4H-SiC, Nb on the Si site, 4H, Si(k) site, q = +1, defect concentration 1×10²⁰ cm⁻³, free-carrier scattering neglected | PBEsol (partly with r2SCAN force constants) + T-matrix and Boltzmann transport (remark: the same calculation in r2SCAN missed its lab check on dopants that give free carriers; from a small supercell, whose images affect the defect strongly) | mean phonon-defect scattering rate from the mass change alone (2 THz): 0.54 ns⁻¹ | mean phonon-defect scattering rate from the mass change alone (3 THz): 3.8 ns⁻¹ | mean phonon-defect scattering rate from the mass change alone (4 THz): 21 ns⁻¹ | mean phonon-defect scattering rate from the mass change alone (6 THz): 290 ns⁻¹ | mean phonon-defect scattering rate from the mass change alone (8 THz): 77 ns⁻¹ | mean phonon-defect scattering rate from the mass change alone (12 THz): 58 ns⁻¹
beta-Ga2O3 (C2/m), N on the O site, threefold-coordinated O site with two tetrahedral Ga neighbors, -1 charge state, free-carrier scattering neglected, defect concentration 1×10²⁰ cm⁻³ | r2SCAN + T-matrix and Boltzmann transport (remark: this method missed its lab check on dopants that give free carriers; the longest shear waves are probably too slow) | mean phonon-defect scattering rate from the mass change alone (1 THz): 6e-05 ns⁻¹